First-principles data

We ran r²SCAN-D4/SMD//B3LYP-D4 with no outer waters on the aqueous-phase transformation of the distorted octahedral complex [NbOF2(OH)(H2O)2] into the trigonal bipyramidal complex [NbOF2(OH)(H2O)] (both singlets) (stoichiometry completed with H₂O(l)) (remark: not checked against measurements) and found that its standard Gibbs energy change at 25 °C is 18.4 kJ mol⁻¹.
When the aqueous conversion of [Cd(C3H2O4)(H2O)6] (distorted capped trigonal prismatic, singlet, ligand bound by 1 carboxyl O) to [Cd(C3H2O4)(H2O)5] (octahedral, singlet, ligand bound by 1 carboxyl O) (balanced by liquid water; ligand, in any protonation state: malonate) is calculated with PBE0-D3(BJ)/SMD//B3LYP-D4 with no outer waters (remark: not checked against measurements), the standard Gibbs energy change at 25 °C is -13.0 kJ mol⁻¹.
We ran ωB97M-V/SMD//B3LYP-D4 with no outer waters on the aqueous conversion of [Bi(OH)3] (trigonal pyramidal, singlet) to [Bi(OH)3(H2O)] (seesaw, singlet) (stoichiometry completed with H₂O(l)) (remark: not checked against measurements) and found that its standard Gibbs energy change at 25 °C is 8.3 kJ mol⁻¹.
When the aqueous conversion of [Ag(CH2N5)(H2O)] (linear, singlet, ligand bound by 1 ring N) to [Ag(CH2N5)(H2O)2] (T-shaped, singlet, ligand bound by 1 ring N) (balanced by liquid water; ligand, in any protonation state: 5-aminotetrazolate) is calculated with ωB97M-V/SMD//B3LYP-D4 with 12 explicit outer waters and a learned potential's vibrations (remark: not checked against measurements; unsure by about 10 kJ/mol), the standard Gibbs energy change at 25 °C is 2.0 kJ mol⁻¹.
We ran ωB97M-V/SMD//B3LYP-D4 with no outer waters on the aqueous conversion of [In(C2O4)2(H2O)2]⁻ (distorted octahedral, singlet, ligand bound by 4 carboxyl O) to [In(C2O4)2(H2O)3]⁻ (pentagonal bipyramidal, singlet, ligand bound by 4 carboxyl O) (balanced by liquid water; ligand, in any protonation state: oxalate) (remark: not checked against measurements) and found that its standard Gibbs energy change at 25 °C is 11.0 kJ mol⁻¹.
When the aqueous conversion of [Hf(C4H4O6)(H2O)6]²⁺ (square antiprismatic, singlet, ligand bound by 1 alcohol O and 1 carboxyl O, protonated at alcohol O and carboxyl O) to [Hf(C4H5O6)(OH)(H2O)6]²⁺ (dodecahedral, singlet, ligand bound by 1 carboxyl O, protonated at alcohol O ×2 and carboxyl O) (balanced by liquid water; ligand, in any protonation state: L-tartrate) is calculated with ωB97M-V/SMD//B3LYP-D4 with 12 explicit outer waters and a learned potential's vibrations (remark: not checked against measurements; unsure by about 10 kJ/mol), the standard Gibbs energy change at 25 °C is 39.0 kJ mol⁻¹.
We ran LC-ωPBE-D3(BJ)/SMD//B3LYP-D4 with no outer waters on the aqueous conversion of [Sc(H2PO4)(H2O)5]²⁺ (octahedral, singlet, ligand bound by 1 phosphoryl O, protonated at phosphoryl O ×2) to [Sc(H2PO4)(H2O)7]²⁺ (dodecahedral, singlet, ligand bound by 1 phosphoryl O, protonated at phosphoryl O ×2) (balanced by liquid water; ligand, in any protonation state: phosphate) (remark: not checked against measurements) and found that its standard Gibbs energy change at 25 °C is 34.6 kJ mol⁻¹.
We ran r²SCAN-D4/SMD//B3LYP-D4 with no outer waters on the aqueous conversion of [TiO(NO3)(OH)(H2O)3] (distorted octahedral, singlet, ligand bound by 1 O) to [Ti(NO3)(OH)3(H2O)2] (octahedral, singlet, ligand bound by 1 O) (balanced by liquid water; ligand, in any protonation state: nitrate) (remark: not checked against measurements) and found that its standard Gibbs energy change at 25 °C is -14.6 kJ mol⁻¹.
We ran ωB97M-V/SMD//B3LYP-D4 with 12 explicit outer waters and a learned potential's vibrations on the aqueous conversion of [BiF4(H2O)]⁻ (square pyramidal, singlet) to [BiF4]⁻ (seesaw, singlet) (balanced by liquid water) (remark: not checked against measurements; unsure by about 10 kJ/mol) and found that its standard Gibbs energy change at 25 °C is 8.0 kJ mol⁻¹.
When the aqueous conversion of [PbF2(OH)]⁻ (trigonal pyramidal, singlet) to [PbF2(OH)(H2O)]⁻ (seesaw, singlet) (balanced by liquid water) is calculated with ωB97M-V/SMD//B3LYP-D4 with 12 explicit outer waters and a learned potential's vibrations (remark: not checked against measurements; unsure by about 10 kJ/mol), the standard Gibbs energy change at 25 °C is 25.0 kJ mol⁻¹.
We ran PBE0-D3(BJ)/SMD//B3LYP-D4 with no outer waters on the aqueous conversion of [Ce(C6H4O2)(OH)(H2O)4] (distorted pentagonal bipyramidal, doublet, ligand bound by 2 phenolic O) to [Ce(C6H4O2)(OH)(H2O)3] (trigonal prismatic, doublet, ligand bound by 2 phenolic O) (balanced by liquid water; ligand, in any protonation state: catecholate) (remark: not checked against measurements) and found that its standard Gibbs energy change at 25 °C is -7.1 kJ mol⁻¹.
We ran r²SCAN-D4/SMD//B3LYP-D4 with no outer waters on the aqueous conversion of [Ce(C2O4)(H2O)6]²⁺ (square antiprismatic, singlet, ligand bound by 2 carboxyl O) to [Ce(C2HO4)(OH)(H2O)6]²⁺ (tricapped trigonal prismatic, singlet, ligand bound by 2 carboxyl O, protonated at carboxyl O) (balanced by liquid water; ligand, in any protonation state: oxalate) (remark: not checked against measurements) and found that its standard Gibbs energy change at 25 °C is 25.1 kJ mol⁻¹.